Simulation summary

When ZrTaS$_{4}$ in P2/m, No. 10 is calculated with rev-vdW-DF2, the ρ is 5.38 g cm⁻³, the energy above the convex hull of competing phases is 34 meV per atom and the DOS(E$_{F}$) is 0.36 per eV per atom. When Co2Ga4O9 in C2/m is calculated with DFT (r2SCAN), the ρ is 6.01 g cm⁻³, the energy above the convex hull of competing phases is 40 meV per atom and the E$_{coh}$ per atom is 4.88 eV/atom. When SrTe$_{2}$O$_{7}$ in P2$_{1}$2$_{1}$2$_{1}$, No. 19 is calculated with DFT (r2SCAN), the ρ is 5.07 g cm⁻³, the energy above the convex hull of competing phases is 43 meV per atom and the E$_{coh}$ per atom is 4.13 eV/atom. We ran DFT (r2SCAN) on Hf$_{5}$In$_{3}$N$_{3}$ in R3m, No. 160 and found that its ρ is 11.62 g cm⁻³, its energy above the convex hull of competing phases is 33 meV per atom, its E$_{coh}$ per atom is 6.00 eV/atom and its DOS(E$_{F}$) is 0.36 per eV per atom. When CsSi$_{21}$As$_{3}$ in Cmmm, No. 65 (spin-unpolarized) is calculated with DFT (r2SCAN), the ρ is 2.81 g cm⁻³ and the E$_{coh}$ per atom is 4.36 eV/atom. We ran r²SCAN+rVV10 on V14Mo14O76Se in R3 and found that its ρ is 3.83 g cm⁻³, its energy above the convex hull of competing phases is 114 meV per atom and its E$_{coh}$ per atom is 5.71 eV/atom. When CsTa14Nb4W16S4 in No. 123 is calculated with DFT (r2SCAN), the ρ is 14.41 g cm⁻³, the energy above the convex hull of competing phases is 40 meV per atom, the E$_{coh}$ per atom is 7.42 eV/atom and the DOS(E$_{F}$) is 0.59 per eV per atom. When Ru4Zn2Si3 in I4/mmm is calculated with DFT (r2SCAN), the ρ is 8.97 g cm⁻³, the energy above the convex hull of competing phases is 10 meV per atom, the E$_{coh}$ per atom is 5.18 eV/atom and the DOS(E$_{F}$) is 0.33 per eV per atom. We ran DFT-PBEsol on Sc4Ti3WN8 in R-3m and found that its ρ is 6.35 g cm⁻³, its energy above the convex hull of competing phases is 6 meV per atom and its DOS(E$_{F}$) is 0.33 per eV per atom. We ran DFT (r2SCAN) on NaLa$_{10}$Ru$_{4}$Rh$_{6}$Si$_{10}$ in I4/mmm, No. 139 (spin-unpolarized) and found that its ρ is 6.54 g cm⁻³, its E$_{coh}$ per atom is 5.57 eV/atom and its DOS(E$_{F}$) is 0.593 per eV per atom. When Ba4Sm2Cu5SbO14 in P4/mbm is calculated with DFT (r2SCAN), the ρ is 6.89 g cm⁻³, the energy above the convex hull of competing phases is 15 meV per atom and the DOS(E$_{F}$) is 0.09 per eV per atom. We ran DFT (r2SCAN) on BiAsO$_{3}$ in I4$_{1}$md, No. 109 and found that its ρ is 6.42 g cm⁻³, its energy above the convex hull of competing phases is 62 meV per atom and its E$_{coh}$ per atom is 4.02 eV/atom. When Ta3Au2C2 in R-3m is calculated with DFT (r2SCAN), the ρ is 16.12 g cm⁻³, the energy above the convex hull of competing phases is 5 meV per atom, the E$_{coh}$ per atom is 7.02 eV/atom and the DOS(E$_{F}$) is 0.37 per eV per atom. We ran r²SCAN+U on YCuO$_{2}$ in C2/m, No. 12 and found that its ρ is 4.66 g cm⁻³ and its energy above the convex hull of competing phases is 47 meV per atom. When AgIn26As26I in R3m is calculated with HSEsol, the ρ is 5.70 g cm⁻³ and the energy above the convex hull of competing phases is 26 meV per atom. When Sc$_{9}$Co$_{3}$Sn$_{4}$ in Pm$\bar{3}$m, No. 221 is calculated with DFT (r2SCAN), the ρ is 5.41 g cm⁻³, the energy above the convex hull of competing phases is 165 meV per atom, the E$_{coh}$ per atom is 4.40 eV/atom and the DOS(E$_{F}$) is 0.37 per eV per atom.